Computed values

amorphous In-Ga-Zn oxide (In:Ga:Zn = 1:2:1), In atom (neighbours O at 2.08, 2.20, 2.23 and 2.31 Å; nearest metal Ga at 2.91 Å; 1.47 Å from the defect) with the most spin in its sphere at an O vacancy with one H 3.8 Å away (charge 0; as H on metal; the missing O was bonded to 1 In and 2 Ga; the metals nearest to the vacant site are In at 1.5 Å, Ga at 1.8 Å, Zn at 2.3 Å, Ga at 2.8 Å and Zn at 3.7 Å) by HSE06 on r2SCAN geometries (remark: not checked against measurements; a learned potential made the glass; this method's Ga and In couplings were 30 to 70% too small in two measured radicals; the isotropic part lacks core polarization; this form is never the stable one in HSE06) => isotropic ¹¹⁵In hyperfine coupling 3242 MHz, principal ¹¹⁵In hyperfine value (smallest in size) 3152 MHz, principal ¹¹⁵In hyperfine value (middle in size) 3161 MHz, principal ¹¹⁵In hyperfine value (largest in size) 3412 MHz
Hf0.5Zr0.5O2/SiO2 on Si(001), Hf atom (bonded to 1 H at 1.86 Å and 6 O at 2.00 to 2.52 Å; bonded to the added H; 0.9 Å into the amorphous SiO2 from the SiO2/Hf0.5Zr0.5O2 interface nearest the channel's lower face) at interstitial H (charge -1; 1.8 Å into the amorphous SiO2 from the SiO2/Hf0.5Zr0.5O2 interface nearest the channel's lower face) in a stack by HSE06 ΔSCF (remark: atoms' shifts narrowly missed their lab check; one small model of the interface; without the defect, a final state kept from drawing electrons into an empty level; a final state kept from drawing electrons into an empty level; the frozen core made Hf's shifts 21% too large in test molecules) => core-level Hf 4f binding-energy shift (relative to the same atom without the defect) -1.17 eV
aqueous [WO2(C7H4O3)(OH)(H2O)]⁻, octahedral, singlet, ligand bound by 1 carboxyl O and 1 phenolic O; ligand, in any protonation state: salicylate by B3LYP-D4/C-PCM with 12 explicit outer waters => number of hydrogen bonds accepted from the outer waters 5
the reaction Si3H8* → SiH3SiH2* + SiH3* on Ru/Si-terminated CsCl-type RuSi(110) precovered with 7.2 Cl per nm², 0.97 nm² cell by rev-vdW-DF2 (remark: this method missed its lab check on clean surfaces' barriers; the surface itself rearranges; the layer rearranges into a higher form than its reference, and a lower one may exist; it may split as it lands; only an estimate, as no saddle converged) => activation barrier from the adsorbed reactant 0.70 eV
gas-phase abstraction Rh(EtCp)(CO)2 + Cl → Rh(cyclo[C(CH2CH2)CHCHCHCH])(CO)2 + HCl by PW6B95-D3(BJ)//ωB97X-D3(BJ) (remark: the same calculation in ωB97M-V missed its lab check on activation energies; the saddle lies below the separated products) => activation enthalpy at 298 K (from separated reactants, doublet path) -24.5 kJ/mol
hydroxylated β-Ga2O3(010) slab with a terminal OH density of 5.8 nm⁻² and a bridging OH density of 5.8 nm⁻², etch step *Ga + *OH + HF(g) + H2O(g) → *Ga-F + H2O(g) + H2O(g) (HF turning OH into H2O, with H2O as the proton's relay), A_cell = 1.37 nm² by HSE06-D3(BJ)//r2SCAN+rVV10 (remark: not checked against measurements; a barrierless path may exist; a higher saddle may lie on the way; the saddle covers only a later part of the step) => activation barrier (from the start of the path) 0.03 eV, transition-state energy (relative to the separated reactants) -1.55 eV
gas-phase insertion MoHCp(CO)3 + SiF2 → Mo(SiHF2)Cp(CO)3 by transition-state theory with Eckart tunneling on ωB97M-V//ωB97X-D3(BJ) (remark: this method missed its lab check on rates; part of the path wasn't followed, so the barrier may be higher; may be far slower at low pressure) => log10 of the rate constant in cm³ molecule⁻¹ s⁻¹ (100 °C, high-pressure limit) -29.6, log10 of the rate constant in cm³ molecule⁻¹ s⁻¹ (200 °C, high-pressure limit) -26.4, log10 of the rate constant in cm³ molecule⁻¹ s⁻¹ (300 °C, high-pressure limit) -24.3, log10 of the rate constant in cm³ molecule⁻¹ s⁻¹ (400 °C, high-pressure limit) -22.8
V_O near the SiO2/Si0.5Ge0.5(001) interface, Si0.5Ge0.5 strained to Si, layer: amorphous SiO2, distance from interface 1: 0.4 Å, bonded atoms: 2 Si by DFT-HSE06 (remark: one site in one model; one charge is only metastable; this method missed its lab check) => transition level above valence band of Si0.5Ge0.5 (+2/+1) -0.11 eV, transition level below conduction band of Si0.5Ge0.5 (+2/+1) 0.85 eV, transition level above valence band of amorphous SiO2 (+2/+1) 3.90 eV, transition level below conduction band of amorphous SiO2 (+2/+1) 3.57 eV, transition level above valence band of Si0.5Ge0.5 (+2/0) -1.56 eV, transition level below conduction band of Si0.5Ge0.5 (+2/0) 2.29 eV
hydroxylated w-ZnO(0001) with a bridging OH coverage of 5.6 nm⁻², surface Zn atom (bonded to 4 O; 1.2 Å below the adsorbate-free surface's top heavy atom; one of 5 alike) beside reacted SiHMe3 (split into C3H9Si (on O) and H (on Zn)), coverage 0.92 × 10¹⁴ cm⁻² by PBEsol ΔSCF on r2SCAN+rVV10 geometries (remark: its lab check passed, but had no case like this; the slab has an unscreened polarization field; the slab's own field lowers the top's lines by roughly 0.2 eV against the substrate's; its calibration, in a metal, may not carry over; other products may be lower) => core-level Zn 2p3/2 binding energy (from the vacuum level of the adsorbate-free surface, calibrated to one measured line) 1024.57 eV
amorphous In-Ga-Zn oxide (In:Ga:Zn = 3:2:1), O atom (bonded to 2 In and 2 Zn; 3.38 Å from the defect) at interstitial H (charge -1; as H on metal; nearest metals Ga at 1.6 Å, Ga at 2.9 Å, In at 3.0 Å, Zn at 3.5 Å and Ga at 3.5 Å) by LAK on r2SCAN geometries (remark: such values missed their lab check; a learned potential made the glass; usually not the lowest form at this charge) => quadrupole coupling C_Q of ¹⁷O 2.66 MHz
quartz (silicon dioxide) [P3221, #154], substitutional Ga impurity at the Si site adjacent to a substitutional P impurity at the Si site (GaSi–PSi), charge +1, spin 1/2, about C1 symmetry, nucleus: Si with 4 O at 1.59 to 1.69 Å, 1.69 Å from the atom with the most spin by r2SCAN on HSE06 geometries (remark: HSE06, which gave the structure, may spread the hole too far; the isotropic part lacks core polarization) => isotropic ²⁹Si hyperfine coupling a 28.7 MHz, axial ²⁹Si hyperfine coupling b (A∥ = a + 2b) -0.39 MHz
a parallel bilayer of CdI2-type PbCl2 sliding from AbC AbC to AbC BcA stacking, sites lettered from the bottom, anions in capitals by DFT (LDA) (remark: not checked against measurements) => lattice constant (fixed at the lone layer's) 4.221 Å, sliding barrier (out of AbC BcA stacking) 41.66 meV per unit cell, sliding barrier per area (out of AbC BcA stacking) 2.700 meV/Å², sliding barrier (out of AbC AbC stacking) 16.78 meV per unit cell, peak interlayer shear stress (out of AbC BcA stacking) 542 MPa
gallium(III) phosphide, substitutional Si impurity at the Ga site adjacent to a vacant Ga site (SiGa–VGa), defect charge 0, total spin 1, approximate point group Cs by r2SCAN on HSE06 geometries => net spin on all the Ga atoms 0.16 electrons, net spin on all the P atoms 1.84 electrons, net spin on all the Si atoms 0.00 electrons
non-crystalline In–Ga–Zn oxide with [In]:[Ga]:[Zn] = 1:1:2, Ga atom (with a share of the trapped electrons; neighbours O at 1.87, 1.91 and 1.94 Å; nearest metal Zn at 2.46 Å; 1.51 Å from the defect) at an O vacancy with one H 2.1 Å away (charge -1; as H on metal; the missing O was bonded to 1 Ga and 3 Zn; the metals nearest to the vacant site are Ga at 1.5 Å, Zn at 1.7 Å, Zn at 1.8 Å, Zn at 2.0 Å and Zn at 3.3 Å) by HSE06 on r2SCAN geometries (remark: such values missed their lab check; a learned potential made the glass; it may ionize in a larger cell; metals trap two of the electrons, and in HSE06 such forms are almost never as stable as charge +1; the sign means little, as η is near 1) => quadrupole coupling C_Q of ⁷¹Ga -19.5 MHz, field-gradient asymmetry η 0.93
gaseous SiBr(OMe), name: bromo(methoxo)silicon by binary-encounter-Bethe (BEB) theory on G0W0 levels//ωB97X-D3(BJ) (remark: not checked against measurements) => electron-impact ionization rate coefficient (Maxwellian electrons, kT = 2 eV) 4.1e-16 m³/s, electron-impact ionization rate coefficient (Maxwellian electrons, kT = 3 eV) 3.2e-15 m³/s, electron-impact ionization rate coefficient (Maxwellian electrons, kT = 5 eV) 2e-14 m³/s, electron-impact ionization rate coefficient (Maxwellian electrons, kT = 10 eV) 9.4e-14 m³/s
tungsten carbide [P-6m2, #187], freestanding 1.28-nm-thick (0001)-oriented thin film, thickness 9 atomic layers, two W-terminated surfaces, plus an ordered top-side Cl adlayer, areal density 6.8 at./nm², T = 300 K, I ∥ [11-20] by RPBE on rescaled r2SCAN geometries (remark: not checked against measurements; the adsorbed atoms are so close that they probably repel and overlap) => ballistic conductance per width 5.71 G₀/nm, ballistic conductance per cross-sectional area 0.344 ×10¹⁵ S/m², ratio to the bulk's ballistic conductance per area 1.25, ratio to the bulk's conductivity (at the same constant relaxation time) 0.998, ratio to the clean film's ballistic conductance (along the same crystal direction) 0.857
the reaction Ti(CH3)Cl3* → Ti(CH2)Cl3* + H* on Al-terminated γ-TiAl(110) precovered with 8.8 CH3 per nm², 1.37 nm² cell by optB88-vdW//rev-vdW-DF2 (remark: the same calculation in rev-vdW-DF2 missed its lab check on clean surfaces' barriers; the surface itself rearranges; the layer has a lower arrangement that the search missed; the search may have missed a lower arrangement of the layer; may include a further rebuilding of the surface; the layer is metastable; only an estimate, as no saddle converged) => activation barrier from the adsorbed reactant 1.29 eV
second transition state in the aqueous cleavage of the Si-C bond of Si(OH)2F-CH3 (a cluster model of a low-k organosilicate) by water (helped by NH3), 3 further explicit waters, etchant at 1 mol/L, associative path; at this point: Si-C breaks and H transfer by ωB97M-V/SMD//B3LYP-D4 => Si-C Wiberg bond order (bond to the leaving group) 0.24, intrinsic atomic orbital charge on the central Si 1.92 e, intrinsic atomic orbital charge on the leaving C -0.98 e
interstitial C atom close to the interface between SiO2 and 4H-SiC(1-100), 5.1 Å into the amorphous SiO2 from interface 2, bonded to 1 O + 1 Si at charge +2, bonded to 1 O + 2 Si at charge -2, Fermi level at the VBM of 4H-SiC, against graphite by DFT-r2SCAN (remark: one site in one model; includes a wider rearrangement of the stack; the defect moves or rebonds away from this site; not converged with the cell's size; not checked against measurements) => formation energy (charge +2) 2.52 eV
second intermediate in the aqueous cleavage of the Si-N bond of Si(NH2)2-NH in the ring Si(NH2)2NH(SiH2NH)3 (a cluster model of silicon nitride) by H3PO4, 3 further explicit waters, etchant at 1 mol/L, associative path; at this point: adduct by B3LYP-D4/C-PCM => Si-N distance (bond to the leaving group) 1.870 Å, Si-O distance (new bond) 1.739 Å, angle between the new bond and the bond to the leaving group 92 degrees
Ga7AlAs8 [F-43m], Na on Ga's site, an ordered alloy, on the 24g site with 4 As neighbours at a mean 2.46 Å by DFT-HSE06 (remark: a lower state may be missing; spin-orbit coupling matters here, and is left out; may be too deep) => transition level above valence band (0/-1) 0.32 eV, transition level below conduction band (0/-1) 1.17 eV
bare (0001) face of beta-Si3N4, Cl atom (bonded to Si; Cl-Si 2.09 Å; one of 2 alike) of intact adsorbed Si2Cl6, coverage 0.67 × 10¹⁴ cm⁻² by r2SCAN ΔSCF on r2SCAN+rVV10 geometries (remark: its lab check passed, but had no case like this; the surface is metastable, as it has a lower form; partly dissociated, with a bond stretched by over 18%; at best metastable, as a reacted form is lower) => core-level Cl 2p3/2 binding energy (from the vacuum level of the adsorbate-free surface, calibrated to one measured line) 204.75 eV
Si(100)-(2×1), with one H on each dimer atom, etch step (*Si)2(*SiH)SiI + I(g) → (*Si)2SiI2 + *SiH• (I• breaking the Si-Si dimer bond), 1.18 nm² cell by r2SCAN+rVV10 (remark: without the halogen atom's spin-orbit coupling) => zero-point correction to the adsorption energy before reaction 0.01 eV
In interstitial near the amorphous HfO2/amorphous In3GaZn2O8 interface, 6.2 Å into the amorphous In3GaZn2O8 from interface 2, bonded to 6 O at charge +3 by DFT-HSE06 (remark: one site in one model; the defect moves or rebonds away from this site) => net spin moment (charge state +3) 0.00 μB, length of the In atom's shortest bond, to O (charge state +3) 2.090 Å, intrinsic atomic orbital (IAO) charge of the In atom (charge state +3) 1.16 e